DFT results

r2SCAN+rVV10 gives C26H31NO3 [P1] a ⟨q_Bader⟩(C) of 0.15 e, a ⟨q_Bader⟩(H) of 0.04 e, a ⟨q_Bader⟩(O) of -1.21 e and a ⟨q_Bader⟩(N) of -1.27 e. r²SCAN predicts that MgPdAgGa [F-43m] has a ⟨q_Bader⟩(Mg) of 1.61 e, a ⟨q_Bader⟩(Pd) of -1.11 e, a ⟨q_Bader⟩(Ag) of -0.64 e and a ⟨q_Bader⟩(Ga) of 0.14 e. r2SCAN+rVV10 gives NH4InCl3 [P1] an In 5p orbital occupancy per atom of 0.7, an occupied In 5p band centre relative to the VBM of -3.23 eV, a Cl 3p orbital occupancy per atom of 5.5 and an occupied Cl 3p band centre relative to the VBM of -2.39 eV. r²SCAN predicts that AcIn(PO4)2 [P-3] has a ΔEf of -2.76 eV atom⁻¹.